Calculated properties

I3Si (R-3) / r2SCAN+rVV10 / shear modulus 5.8 GPa / Young's modulus 14.3 GPa / Poisson's ratio (μ) 0.23 / crystal density 4.15 g/cm^3 / K 8.8 GPa / AU 0.67
AgBO4Zn2 (I-42m) / r²SCAN / shear modulus 48.8 GPa / Young's modulus 133 GPa / Poisson's ratio (μ) 0.37 / crystal density 6.27 g/cm^3 / K 158 GPa / AU 0.73
Pd6SbTe2 (I4mm) / r²SCAN / shear modulus 25.4 GPa / Young's modulus 70.4 GPa / Poisson's ratio (μ) 0.38 / crystal density 9.76 g/cm^3 / K 99.4 GPa / AU 0.28
Cr2MnRu (P4mm) / r²SCAN / shear modulus 91.9 GPa / Young's modulus 225 GPa / Poisson's ratio (μ) 0.22 / crystal density 8.03 g/cm^3 / K 135 GPa / AU 0.29
AgBiO6Sr3 (R-3c) / r²SCAN / shear modulus 41.1 GPa / Young's modulus 107 GPa / Poisson's ratio (μ) 0.30 / crystal density 6.57 g/cm^3 / K 90.5 GPa / AU 0.35
InNiRuSc (Pmmm) / r²SCAN / shear modulus 72.8 GPa / Young's modulus 188 GPa / Poisson's ratio (μ) 0.29 / crystal density 8.47 g/cm^3 / K 151 GPa / AU 0.28
Lu2TiO5 (Pnma) / r²SCAN / shear modulus 75.3 GPa / Young's modulus 195 GPa / Poisson's ratio (μ) 0.29 / crystal density 7.76 g/cm^3 / K 156 GPa / AU 0.26
ClDyO4W (C2/m) / r²SCAN / shear modulus 19.9 GPa / Young's modulus 55.3 GPa / Poisson's ratio (μ) 0.39 / crystal density 6.11 g/cm^3 / K 79.2 GPa / AU 15
In2S5Zn2 (P63mc) / r2SCAN+rVV10 / shear modulus 23.9 GPa / Young's modulus 63.6 GPa / Poisson's ratio (μ) 0.33 / crystal density 4.41 g/cm^3 / K 62.7 GPa / AU 0.46
Ti2V3W2 (R-3m) / r²SCAN / shear modulus 72.1 GPa / Young's modulus 190 GPa / Poisson's ratio (μ) 0.32 / crystal density 9.61 g/cm^3 / K 175 GPa / AU 0.01
Mg5Al2Sb6 (Pbam) / r2SCAN+rVV10 / shear modulus 11.4 GPa / Young's modulus 31.5 GPa / Poisson's ratio (μ) 0.39 / crystal density 4.52 g/cm^3 / K 46.2 GPa / AU 12
ZrCuSiAs-type AsLaOZn / r²SCAN / shear modulus 41.8 GPa / Young's modulus 106 GPa / Poisson's ratio (μ) 0.27 / crystal density 6.43 g/cm^3 / K 73.2 GPa / AU 0.48